{"compound": "wurtzite GaN", "system": "(Li_Ga + Vac_N) complex, in the q = +1 charge state", "method": "r²SCAN", "average partial charge from Bader analysis of 3 nitrogen atoms 2.4 Å away from the defect center [e]": -1.66, "average partial charge from Bader analysis of 2 gallium atoms 2.9 Å away from the defect center [e]": 1.48, "q_Bader(Ga) for one atom 3.0 Å from the defect center [e]": 1.50, "average partial charge from Bader analysis of 4 gallium atoms 3.3 Å away from the defect center [e]": 1.62, "average partial charge from Bader analysis of 2 gallium atoms 3.7 Å away from the defect center [e]": 1.61, "q_Bader(Ga) for one atom 3.8 Å from the defect center [e]": 1.61}